Calculated properties

Ru(0001) on CaSnO3(001) (orthorhombic perovskite structure) | r2SCAN+rVV10 (remark: this method failed a lab check: a work of adhesion's change between two substrates) | work of separation W_sep 2.28 J m⁻² | W_ad (capped at 2γ_metal) 2.28 J m⁻² | contact angle (CA) 107 degrees
BaLaFe2O5 (P4/mmm) | DFT (r2SCAN) | misfit strain for the best symmetry-preserving match to Fe(001) 2.1 % | minimum coincidence cell area A_min on Fe(001) (misfit ≤ 2%) 140 Å² | lattice mismatch strain with Fe(001) for the best simple match that retains symmetry 2.1 % | in-plane strain for the best simple epitaxial match to the iron (001) substrate 2.1 %
Fm-3m Pt(110) on Pnma CsPbBr3(010) | r2SCAN+rVV10 (remark: this method failed a lab check: work of separation) | work of separation W_sep 1.39 J m⁻²
Nb2PS (Imm2) | DFT (r2SCAN) | density 6.55 g cm⁻³ | decomposition energy ΔE_d (compound minus competing phases) 33 meV atom⁻¹ | cohesive energy per atom 5.93 eV/atom | density of states at the Fermi level 0.39 per eV per atom